Computed values

Crystal & Space group & System & Method & Remark & Result \\
\hline
NH$_{2}$ overlayer on NiAl(110) with both Al and Ni exposed & - & A = 0.94 nm² & RPBE//rev-vdW-DF2 & not checked against measurements; the surface itself rearranges; at best metastable in rev-vdW-DF2; may be far too high, as forms that rebuild the surface were set aside & adsorbate formation energy averaged over the layer, 13.8 nm⁻², with chemical potentials set by NH$_{3}$(g) and H$_{2}$(g) 0.68 eV \\
β-Si$_{3}$N$_{4}$(0001) (6.0 NH$_{2}$/nm², 6.0 NH/nm²) & - & Hf atom (bonded to 4 Br, and to N of the surface) of intact adsorbed HfBr4, adsorbed at an areal density of 0.67/nm² & HSE06 ΔSCF on r2SCAN+rVV10 geometries & its lab check passed, but had no case like this; its calibration, in a metal, may not carry over; less sure, as electrons probably drifted into a level that the hole pulls down; less sure for a transition metal in a compound & E$_{B}$(Hf 4f7/2) (adsorbate-free surface E$_{vac}$ = 0, calibrated to one experimental line) 21.37 eV \\
amorphous InGaZnO$_{4}$ cooled from the melt at 270 K/ps & - & O atom (bonded to 2 Ga and 1 Zn; 3.79 Å from the defect) at an O vacancy (charge 0; the missing O was bonded to 2 In and 1 Ga; nearest metals Ga at 1.1 Å, In at 2.0 Å, In at 3.0 Å, Zn at 3.2 Å and In at 3.6 Å) & HSE06 on r2SCAN geometries & such values missed their lab check; a learned potential made the glass; includes a lasting rearrangement of the glass & ¹⁷O quadrupolar coupling constant C_Q 5.21 MHz \\
AlN & - & Sc on the Al site (Sc$_{\mathrm{Al}}$), with 1 × 10²⁰ cm⁻³ of charge-neutral defects & HSE06 (partly with r2SCAN force constants) + T-matrix and Boltzmann transport & the same calculation in r2SCAN missed its lab check & average defect scattering rate of 2 THz phonons from the force-constant difference alone 0.29 ns⁻¹; average defect scattering rate of 3 THz phonons from the force-constant difference alone 1.6 ns⁻¹; average defect scattering rate of 4 THz phonons from the force-constant difference alone 6.5 ns⁻¹; average defect scattering rate of 6 THz phonons from the force-constant difference alone 77 ns⁻¹; average defect scattering rate of 8 THz phonons from the force-constant difference alone 52 ns⁻¹; average defect scattering rate of 12 THz phonons from the force-constant difference alone 12 ns⁻¹ \\
MoO$_{2}$Cl$_{2}$_ads + BH$_{2}$_ads → MoO$_{2}$Cl_ads + BH$_{2}$Cl_ads over Mo(111) & - & - & harmonic transition-state theory on rev-vdW-DF2 & this method missed its lab check on barriers; the saddle has no imaginary mode on a rigid slab; the barrier may be too low, as DFT didn't follow the whole path; the saddle is mainly another motion than the bond's breaking & log10 of the forward rate constant in s⁻¹ at 200 °C, per site at unit coverages -3.6; log10 of the forward rate constant in s⁻¹ at 300 °C, per site at unit coverages -0.6; log10 of the forward rate constant in s⁻¹ at 400 °C, per site at unit coverages 1.5; log10 of the reverse reaction rate per site in s⁻¹ at unit coverages and 300 °C 3.7 \\
otherwise H-terminated Si(001)-(2×1) with rebonded SB steps & - & reaction PH3(g) → PH2* + H* (dissociative adsorption) at two neighbouring rebonded atoms at a step's foot (bare Si and bare Si), surface supercell of 4.73 nm² & r2SCAN+rVV10 & - & R(P-Si) in the transition-state geometry, new bond 2.26 Å; R(H-Si) in the transition-state geometry, new bond 2.13 Å; R(P-H) in the transition-state geometry, bond broken 1.54 Å; lower bound on the imaginary frequency of the transition state 227 cm^-1 \\
gas-phase reaction SiCl(CH3)3 + Si(OCH3)(OSiH3)3 → Si(CH3)3(OSi(OSiH3)3) + CH3Cl & - & second reactant: a molecular model of a methoxy group; surface modeled: silica & ωB97M-V//ωB97X-D3(BJ) & - & Eckart transmission coefficient for the highest-energy transition state at 100 °C 1.2; Eckart transmission coefficient for the highest-energy transition state at 200 °C 1.1; Eckart transmission coefficient for the highest-energy transition state at 300 °C 1.1; Eckart transmission coefficient for the highest-energy transition state at 400 °C 1.1 \\
monoclinic Ga$_{2}$O$_{3}$ & - & Co on the Ga site (Co$_{\mathrm{Ga}}$), ground-state configuration in each charge state & r2SCAN meta-GGA & the supercell may bias an open shell's anisotropy; not checked against measurements & lowest diagonal component of the elastic dipole tensor in its principal axes, for charge state -1 and a Fermi level at the valence band edge (positive if it swells the crystal) 3.4 eV; intermediate principal value of the elastic dipole tensor (positive = expansive) for charge state -1, Fermi level at the VBM 4.1 eV; maximum principal elastic dipole, charge -1, E$_{F}$ − E$_{VBM}$ = 0 (positive for expansion) 5.0 eV \\
gaseous SnHCl & - & name: chlorohydridotin & binary-encounter-Bethe (BEB) theory on Hartree-Fock orbitals with an ωB97M-V threshold & not checked against measurements & total ionization cross section at an incident electron energy of 10 eV 0.171 Å²; total ionization cross section at an incident electron energy of 12 eV 0.674 Å²; total ionization cross section at an incident electron energy of 15 eV 2.10 Å²; total ionization cross section at an incident electron energy of 20 eV 4.22 Å²; total ionization cross section at an incident electron energy of 30 eV 6.64 Å²; total ionization cross section at an incident electron energy of 50 eV 8.04 Å² \\
amorphous In-Ga-Zn oxide (In:Ga:Zn = 2:2:1) & - & O atom (neighbours Ga at 1.86 Å (which has 4 O), Ga at 1.90 Å (5 O), In at 2.14 Å (6 O)), defect-free, quenched sample 6 & LAK ΔSCF on r2SCAN geometries & not checked against measurements; a learned potential made the glass & core-electron binding energy shift ΔCEBE of O 1s from the O mean in the defect-free film 0.16 eV \\
HfN & Fm$\bar{3}$m & Mn in an interstitial position (Mn$_{\mathrm{i}}$) & r2SCAN meta-GGA & - & Bader charge on Mn 0.25 e; local magnetic moment on Mn 0.0 μB; trace of the relaxation volume tensor 17.1 Å³; nearest Mn–N separation 1.94 Å; nearest Mn–Hf separation 2.07 Å \\
additional copper atom in the amorphous ZrSiO$_{4}$ matrix & - & q = +2, mean over supercells & r2SCAN meta-GGA & not checked against measurements; a learned potential made the glass & migration energy barrier to a distance of 10 Å, referenced to the lowest site 2.04 eV \\
dissociative electron attachment to gas-phase IrH(CO)$_{4}$ producing IrH(CO)$_{3}$⁻ and CO & - & - & B2GP-PLYP-D3(BJ)//ωB97X-D3(BJ) & not checked against measurements & thermochemical threshold at 0 K -0.12 eV \\
monoclinic HfO$_{2}$ & - & complex formed by N on the O site and S on the O site (N$_{\mathrm{O}}$–S$_{\mathrm{O}}$), charge -1, on the O site with 3 Hf at 2.04 to 2.14 Å and the O site with 4 Hf at 2.14 to 2.25 Å, atom: N with 4 Hf at 2.11 to 2.19 Å and 4 O at 2.55 to 2.71 Å, part of the defect & HSE06 ΔSCF on r2SCAN geometries & such values missed their lab check & N 1s BE shift referenced to the nitrogen-on-oxygen defect with charge -1 0.10 eV \\
gas-phase ion-pair formation e⁻ + InH(NEt2) → InH⁻ + NEt2⁺ (rearranged) + e⁻ & - & - & B2GP-PLYP-D3(BJ)//ωB97X-D3(BJ) & not checked against measurements & thermochemical threshold at 0 K 5.94 eV \\
hydroxylated ($\bar{1}$11) face of monoclinic-phase ZrO$_{2}$ bearing 4.5 bridging OH groups per square nanometer & - & surface Zr atom (bonded to 7 O; 1.6 Å below the adsorbate-free surface's top heavy atom) beside reacted HCOOH (split into CHO2 (on Zr) and H (on O)), adsorbed at an areal density of 0.75/nm² & r2SCAN ΔSCF on r2SCAN+rVV10 geometries & its lab check passed, but had no case like this; other products may be lower; less sure for a transition metal in a compound & Zr 3d5/2 BE shift from the substrate signal -0.22 eV; Zr 3d5/2 XPS shift due to initial-state effects, measured from the substrate's own peak -0.36 eV; ΔBE_final(Zr 3d5/2) vs. substrate peak 0.14 eV \\
one S atom on free-standing monolayer h-BN with a divacancy & - & - & HSE06-D3(BJ) on r2SCAN+rVV10 geometries & barely checked against measurements & energy required to remove the atom from its most stable site to the free-atom state 6.88 eV; energy relative to an adatom on the pristine sheet (at its deepest site) -6.11 eV \\
the reaction SiHN(CH3)2* → SiN(CH3)2* + H* on Si-terminated C54-TiSi2(111) & - & - & harmonic transition-state theory on RPBE//rev-vdW-DF2 & - & base-10 logarithm of the forward reaction rate constant in s⁻¹ at 200 °C 6.9; base-10 logarithm of the forward reaction rate constant in s⁻¹ at 300 °C 7.9; base-10 logarithm of the forward reaction rate constant in s⁻¹ at 400 °C 8.7; log10 of the reverse reaction rate per site in s⁻¹ at unit coverages and 300 °C 10.6 \\
amorphous mixed oxide of indium, gallium and zinc in the atomic proportions 1:2:1 & - & Zn atom (bonded to 4 O; 3.04 Å from the defect) at an O vacancy holding one H (charge -1; as H on metal; the missing O was bonded to 3 Ga; nearest metals Ga at 1.4 Å, Zn at 2.0 Å, Ga at 2.3 Å, Zn at 3.0 Å and Ga at 3.2 Å) & HSE06 on r2SCAN geometries & such values missed their lab check; a learned potential made the glass; metals trap two of the electrons, and in HSE06 such forms are almost never as stable as charge +1 & ⁶⁷Zn quadrupolar coupling constant C_Q -20.6 MHz \\
the gas-phase dissociative electron attachment e⁻ + CuH(acac) → Cu(acac)⁻ + H & - & acac: acetylacetonato & ωB97M-V//ωB97X-D3(BJ) & not checked against measurements; the double hybrid and the other functionals disagree & thermochemical threshold at 0 K 1.57 eV \\
orthorhombic Hf0.5Zr0.5O2 between TiN(111) electrodes with 5.6 more O per nm² & - & O atom (bonded to 2 Zr at 2.08 to 2.28 Å and 2 Hf at 2.16 to 2.21 Å; 2.4 Å from the defect's centre; 4.1 Å into the orthorhombic Hf0.5Zr0.5O2 from the electrode's outer plane that the polarization points away from) at an O vacancy (3.8 Å into the orthorhombic Hf0.5Zr0.5O2 from the electrode's outer plane that the polarization points away from) in a stack & PBEsol ΔSCF on r2SCAN geometries & atoms' shifts narrowly missed their lab check; one small model of the interface; the oxide has a head-to-head domain wall; the oxide's binding energies are probably too high & O 1s CEBE (zero at E$_{F}$, scale calibrated to one measured line) 531.81 eV \\
Cu$_{2}$O & Pn$\bar{3}$m & Ca on the Cu site (Ca$_{\mathrm{Cu}}$), Δμ$_{i}$ = 0 for all elements, relative to the elemental phases & r2SCAN with HSE06 band edges & not converged with the cell's size; not checked against measurements & formation energy with the Fermi level at midgap -3.01 eV; defect charge state q (E$_{F}$ at midgap) 1 e \\
Si-terminated tetragonal WSi$_{2}$(112) surface with one Si atom at 0.5 Å depth replaced by Cu & - & - & BEEF-vdW on rescaled rev-vdW-DF2 geometries & the same calculation in rev-vdW-DF2 missed its lab check on pure metals & E$_{sub}$ (Cu replacing Si, solid Cu and Si as references) 0.24 eV; energy of segregation from the corresponding site 4.4 Å deep to this site (negative if favorable) -1.36 eV \\
Ir & Fm-3m & Pt on Ir's site & PBEsol + defect scattering theory & spin-orbit coupling would change it & dρ_0/dc (c → 0) 0.646 μΩ cm per at.% \\